Simulation summary

Cl at the (112̄4)[11̄00] symmetric tilt boundary in hexagonal close-packed Ru, substitutional solute on the Ru site, 3.1 atoms nm⁻² | r²SCAN | shortest Cl-Ru distance 2.30 Å | Bader charge of the Cl solute -0.55 e | expansion normal to the boundary, relative to the clean one 0.02 Å